Computed values

[r2SCAN+rVV10] Zn2Pt2W3MoS16 (space group Cmm2): shear modulus = 9 GPa, Young's modulus = 22 GPa
[r2SCAN] Y4O5Te (space group P-3m1): density = 5.82 g/cm³, energy above competing phases = 98 meV/atom, cohesive energy = 6.76 eV/atom
[HSE06] Zn3Rh2GeO8 (space group C2/m): calculated least direct gap = 2.79 eV, calculated band gap with spin-orbit coupling = 2.81 eV
[r2SCAN] GdBiO3 (space group Ama2): flatness of the equilibrium shape = 1.1
[r2SCAN+rVV10] BiSc4Te3 (space group I4/mmm): volume = 25.6 Å³ per atom
[r2SCAN] LiNiVO4 (space group Imma): bulk modulus = 142 GPa
[r2SCAN] Mn2Co2GeSi (space group P1): calculated band gap = 0.00 eV
[r2SCAN] KC3ON4H (space group P2_1/c): energy of formation = -0.47 eV per atom
[r2SCAN] Hf2SnO6 (space group Pbcn): electron self-trapping energy = 0.59 eV, depth of the self-trapped electron's level = 1.92 eV, self-trapping energy of an electron on a metal or metalloid = 0.59 eV
[r2SCAN] Cu11MnAs4S13 (space group I-4): largest atomic moment = 4.10 μB, magnetisation = 0.09 T, size of the spin polarisation at Fermi level = 63 %, lead of parallel spins over the best other order = 8 meV per magnetic atom
[r2SCAN] LaOs2GeSi (space group I4mm): density = 11.19 g/cm³, energy above competing phases = 19 meV/atom, cohesive energy = 6.36 eV/atom, states at Fermi level = 0.45 per eV per atom
[r2SCAN] Na3ScF6 (space group P2_1/c): net moment = 0.00 μB per atom